Calculated properties

| formula | system | method | result |
|---|---|---|---|
| reaction of SiHCl3 with Si2Cl6 to form SiHCl2SiCl3 and SiCl4 in the gas phase | - | ωB97X-D3(BJ) | Si-Si distance (new bond in the first product) 2.31 Å; Si-Si Mayer bond order (new bond in the first product) 0.90; Hirshfeld charge on the Si at the reaction site in the first product 0.25 e; Si-Cl distance (new bond in the second product) 2.02 Å; Si-Cl Mayer bond order (new bond in the second product) 1.25; Hirshfeld charge on the Si in the second product 0.34 e |
| first transition state in the aqueous oxidation of the Si-Si bond of Si(OH)2F-SiH3 (a cluster model of silicon) by peracetic acid | 3 further explicit waters, etchant at 1 mol/L, multistep oxidation; at this point: Si-O forms and 2 H transfers | B3LYP-D4/C-PCM | Si-Si distance (bond to the leaving group) 2.354 Å; magnitude of the imaginary frequency 482 cm-1; Si-O distance (forming bond) 1.987 Å; angle between the forming bond and the bond to the leaving group 90 degrees |
| first intermediate in the aqueous cleavage of the Si-Si bond of Si(SiH3)(OH)2-SiH3 (a cluster model of silicon) by F⁻ | 3 further explicit waters, etchant at 1 mol/L, associative path; at this point: adduct | B3LYP-D4/C-PCM | Si-Si distance (bond to the leaving group) 2.359 Å; Si-F distance (new bond) 1.810 Å; angle between the new bond and the bond to the leaving group 86 degrees |
| first intermediate in the aqueous cleavage of the Si-Si bond of SiH2(OH)-SiH2OH (a cluster model of silicon) by HF2⁻ | 3 further explicit waters, etchant at 1 mol/L, associative path; at this point: adduct | B3LYP-D4/C-PCM | Si-Si distance (bond to the leaving group) 2.363 Å; Si-F distance (new bond) 1.819 Å; angle between the new bond and the bond to the leaving group 89 degrees |
| the gas-phase silylation SiH(CH3)3 + Si2H6 → CH3Si(CH3)2SiH3 + SiH4 | - | ωB97X-D3(BJ) | Si-Si distance (new bond in the first product) 2.33 Å; Si-Si Mayer bond order (new bond in the first product) 0.93; Hirshfeld charge on the Si at the reaction site in the first product 0.29 e; Si-H distance (new bond in the second product) 1.48 Å; Si-H Mayer bond order (new bond in the second product) 0.96; Hirshfeld charge on the Si in the second product 0.29 e |
| second transition state in the aqueous oxidation of the Si-Si bond of SiH2(OH)-SiH2SiH3 (a cluster model of silicon) by peracetic acid | 3 further explicit waters, etchant at 1 mol/L, multistep oxidation; at this point: Si-O forms, Si-Si breaks and O-O breaks | B3LYP-D4/C-PCM | Si-Si distance (bond to the leaving group) 2.430 Å; magnitude of the imaginary frequency 413 cm-1 |
| second transition state in the aqueous oxidation of the Si-Si bond of Si(SiH3)2(OH)-SiH3 (a cluster model of silicon) by HO2⁻ | no further explicit waters, etchant at 1 mol/L, multistep oxidation; at this point: Si-O forms, Si-Si breaks, O-O breaks and H transfer | B3LYP-D4/C-PCM | Si-Si distance (bond to the leaving group) 2.466 Å; magnitude of the imaginary frequency 36 cm-1 |
| first transition state in the aqueous cleavage of the Si-Si bond of SiH2(OH)-Si(GeH3)3 (a cluster model of SiGe) by HF | 3 further explicit waters, etchant at 1 mol/L, associative path; at this point: Si-F forms and 2 H transfers | B3LYP-D4/C-PCM | Si-Si distance (bond to the leaving group) 2.368 Å; magnitude of the imaginary frequency 546 cm-1; Si-F distance (forming bond) 1.941 Å; angle between the forming bond and the bond to the leaving group 87 degrees |
| first intermediate in the aqueous cleavage of the Si-Si bond of Si(SiH3)2(OH)-SiH3 (a cluster model of silicon) by HF | 4 further explicit waters, etchant at 1 mol/L, associative path; at this point: adduct | B3LYP-D4/C-PCM | Si-Si distance (bond to the leaving group) 2.352 Å; Si-F distance (new bond) 1.856 Å; angle between the new bond and the bond to the leaving group 86 degrees |
| first transition state in the aqueous oxidation of the Si-Si bond of Si(SiH3)F2-SiH3 (a cluster model of silicon) by H2O2 with H3O⁺ | 3 further explicit waters, etchant at 1 mol/L, its parts already together, multistep oxidation; at this point: Si-O forms and H transfer | B3LYP-D4/C-PCM | Si-Si distance (bond to the leaving group) 2.353 Å; magnitude of the imaginary frequency 302 cm-1; Si-O distance (forming bond) 1.931 Å; angle between the forming bond and the bond to the leaving group 91 degrees |
| Si(SiH3)(SnH3)(OH)-SiH3 in an aqueous medium | starting structure, before any attack on the bond at the dash | B3LYP-D4/C-PCM | Si-Si distance (bond to the leaving group) 2.353 Å |
| second transition state in the aqueous cleavage of the Si-Si bond of Si(SiH3)(OH)F-SiH3 (a cluster model of silicon) by F⁻ | 3 further explicit waters, etchant at 1 mol/L, associative path; at this point: Si-Si breaks | B3LYP-D4/C-PCM | Si-Si distance (bond to the leaving group) 3.229 Å; magnitude of the imaginary frequency 102 cm-1 |
| the second transition state in the aqueous oxidation of the Si-Si bond of SiH2(OH)-Si(GeH3)3 (a cluster model of SiGe) by HO2⁻ | 3 further explicit waters, etchant at 1 mol/L, multistep oxidation; at this point: Si-O forms, Si-Si breaks, O-O breaks and H transfer | B3LYP-D4/C-PCM | Si-Si distance (bond to the leaving group) 2.526 Å; magnitude of the imaginary frequency 298 cm-1 |
| second transition state in the aqueous oxidation of the Si-Si bond of Si(OH)-Si at a corner of a ten-atom cage cut from silicon and capped with H, as on a (111) face (a cluster model of silicon) by H2O2 | 3 further explicit waters, etchant at 1 mol/L, multistep oxidation; at this point: H transfer | B3LYP-D4/C-PCM | Si-Si distance (bond to the leaving group) 2.512 Å; magnitude of the imaginary frequency 515 cm-1 |
| the transition state of the gas-phase oxidative addition Co(CO)3 + Si2H6 → Co(SiH3)2(CO)3 | doublet path | ωB97X-D3(BJ) | Si-Si distance (breaking bond) 2.43 Å; Si-Si Mayer bond order (breaking bond) 0.70; Co-Si distance (shorter forming bond) 2.27 Å; Co-Si Mayer bond order (shorter forming bond) 0.59; Co-Si distance (longer forming bond) 2.56 Å; Co-Si Mayer bond order (longer forming bond) 0.41 |
| second intermediate in the aqueous cleavage of the Si-Si bond of Si(SiH3)(OH)F-SiH3 (a cluster model of silicon) by HF | 3 further explicit waters, etchant at 1 mol/L, associative path; at this point: with the bond broken and a new group on the center | B3LYP-D4/C-PCM | Si-Si distance (bond to the leaving group) 4.188 Å |
| second intermediate in the aqueous cleavage of the Si-Si bond of SiH-Si at a corner of a ten-atom cage cut from silicon and capped with H, as on a (111) face (a cluster model of silicon) by water | 3 further explicit waters, in pure water, associative path; at this point: with the bond broken and a new group on the center | B3LYP-D4/C-PCM | Si-Si distance (bond to the leaving group) 4.190 Å; Si-O distance (new bond) 1.676 Å; angle between the new bond and the bond to the leaving group 42 degrees |
| the second transition state in the aqueous cleavage of the Si-Si bond of Si(OH)3-SiH2CH3 (a cluster model of carbon-doped silicon) by OH⁻ | 3 further explicit waters, etchant at 1 mol/L, associative path; at this point: Si-Si breaks and H transfer | B3LYP-D4/C-PCM | Si-Si distance (bond to the leaving group) 3.007 Å; magnitude of the imaginary frequency 158 cm-1 |
| intermediate in the aqueous oxidation of the Si-Si bond of Si(SiH3)2(OH)-SiH3 (a cluster model of silicon) by peracetic acid | 3 further explicit waters, etchant at 1 mol/L, multistep oxidation; at this point: adduct | B3LYP-D4/C-PCM | Si-Si distance (bond to the leaving group) 2.378 Å |
| third transition state in the aqueous cleavage of the Si-Si bond of SiH2(OH)-SiH2PH2 (a cluster model of phosphorus-doped silicon) by F⁻ | 3 further explicit waters, etchant at 1 mol/L, associative path; at this point: H transfer | B3LYP-D4/C-PCM | Si-Si distance (bond to the leaving group) 4.085 Å; magnitude of the imaginary frequency 786 cm-1 |
| reactant complex of the gas-phase oxidative addition MoCp2 + Si2H6 → Mo(SiH3)2Cp2 | spin multiplicity 3 | ωB97X-D3(BJ) | Si-Si distance (bond that the reaction breaks) 2.33 Å; Si-Si Mayer bond order (bond that the reaction breaks) 0.94; Mo-Si distance (shorter bond that the reaction forms) 4.32 Å; Mo-Si Mayer bond order (shorter bond that the reaction forms) 0.00; Mo-Si distance (longer bond that the reaction forms) 4.35 Å; Mo-Si Mayer bond order (longer bond that the reaction forms) 0.00 |
| second intermediate in the aqueous cleavage of the Si-Si bond of SiH(OSiH3)2-SiH3 (a cluster model of silicon's native oxide) by HF | 3 further explicit waters, etchant at 1 mol/L, associative path; at this point: with the bond broken and a new group on the center | B3LYP-D4/C-PCM | Si-Si distance (bond to the leaving group) 4.072 Å; Si-F distance (new bond) 1.615 Å; angle between the new bond and the bond to the leaving group 171 degrees |
| the second transition state in the aqueous oxidation of the Si-Si bond of Si(SiH3)2(OH)-SiH3 (a cluster model of silicon) by H2O2 with F⁻ | 3 further explicit waters, etchant at 1 mol/L, its parts already together, multistep oxidation; at this point: Si-O forms, Si-Si breaks, O-O breaks and H transfer | B3LYP-D4/C-PCM | Si-Si distance (bond to the leaving group) 2.412 Å; magnitude of the imaginary frequency 367 cm-1; Si-O distance (forming bond) 2.592 Å; angle between the forming bond and the bond to the leaving group 42 degrees |
| first transition state in the aqueous oxidation of the Si-Si bond of SiH(OSiH3)(SiH3)-SiH3 (a cluster model of silicon's native oxide) by HO2⁻ | 3 further explicit waters, etchant at 1 mol/L, multistep oxidation; at this point: Si-O forms | B3LYP-D4/C-PCM | Si-Si distance (bond to the leaving group) 2.341 Å; magnitude of the imaginary frequency 36 cm-1; Si-O distance (forming bond) 2.584 Å; angle between the forming bond and the bond to the leaving group 76 degrees |
| second transition state in the aqueous cleavage of the Si-Si bond of Si(SiH3)F2-SiH3 (a cluster model of silicon) by two HF | 3 further explicit waters, etchant at 1 mol/L, its parts already together, associative path; at this point: Si-Si breaks and 3 H transfers | B3LYP-D4/C-PCM | Si-Si distance (bond to the leaving group) 3.468 Å; magnitude of the imaginary frequency 79 cm-1 |
| transition state in the aqueous cleavage of the Si-Si bond of Si(OH)3-SiH3 (a cluster model of silicon) by HF | no further explicit waters, etchant at 1 mol/L, direct path with no adduct; at this point: Si-F forms, Si-Si breaks and H transfer | B3LYP-D4/C-PCM | Si-Si distance (bond to the leaving group) 2.616 Å; magnitude of the imaginary frequency 1109 cm-1; Si-F distance (forming bond) 2.354 Å; angle between the forming bond and the bond to the leaving group 75 degrees |
| the second transition state in the aqueous oxidation of the Si-Si bond of Si(SiH3)F2-SiH3 (a cluster model of silicon) by H2O2 with NH3 | 3 further explicit waters, etchant at 1 mol/L, its parts already together, multistep oxidation; at this point: Si-O forms, Si-Si breaks and O-O breaks | B3LYP-D4/C-PCM | Si-Si distance (bond to the leaving group) 2.464 Å; magnitude of the imaginary frequency 423 cm-1 |
| fourth transition state in the aqueous cleavage of the Si-Si bond of SiHF2-SiH3 (a cluster model of silicon) by F⁻ | 3 further explicit waters, etchant at 1 mol/L, associative path; at this point: 2 H transfers | B3LYP-D4/C-PCM | Si-Si distance (bond to the leaving group) 6.046 Å; magnitude of the imaginary frequency 496 cm-1 |
| first transition state in the aqueous oxidation of the Si-Si bond of Si(OH)-Si across the dimer of a nine-atom cage cut from Si(100) and capped with H (a cluster model of silicon) by peracetic acid | 3 further explicit waters, etchant at 1 mol/L, multistep oxidation; at this point: Si-O forms and H transfer | B3LYP-D4/C-PCM | Si-Si distance (bond to the leaving group) 2.377 Å; magnitude of the imaginary frequency 126 cm-1; Si-O distance (forming bond) 2.190 Å; angle between the forming bond and the bond to the leaving group 84 degrees |
| the first intermediate in the aqueous cleavage of the Si-Si bond of Si(SiH3)2(OH)-SiH3 (a cluster model of silicon) by water | 4 further explicit waters, in pure water, associative path; at this point: adduct | B3LYP-D4/C-PCM | Si-Si distance (bond to the leaving group) 2.360 Å |
| second intermediate in the aqueous cleavage of the Si-Si bond of SiH(OSiH3)(SiH3)-SiH3 (a cluster model of silicon's native oxide) by HF2⁻ | 3 further explicit waters, etchant at 1 mol/L, associative path; at this point: with the bond broken and a new group on the center | B3LYP-D4/C-PCM | Si-Si distance (bond to the leaving group) 3.989 Å; Si-F distance (new bond) 1.641 Å; angle between the new bond and the bond to the leaving group 88 degrees |
| the first intermediate in the aqueous cleavage of the Si-Si bond of SiH3-SiH3 (a cluster model of silicon) by HO2⁻ (keeping its O-O bond) | 3 further explicit waters, etchant at 1 mol/L, associative path; at this point: adduct | B3LYP-D4/C-PCM | Si-Si distance (bond to the leaving group) 2.351 Å; Si-O distance (new bond) 1.964 Å; angle between the new bond and the bond to the leaving group 94 degrees |